DFT results

HSE06 predicts that Cs2KRbAs6 in Fmm2 has a mean bond length at the K site for 10-fold coordination of 3.606 Å.
HSE06 predicts that Ba4Bi2KO10Rb in C2/m has a mean bond length at the K site for 10-fold coordination of 3.225 Å and a mean bond length at the Rb site for 10-fold coordination of 3.238 Å.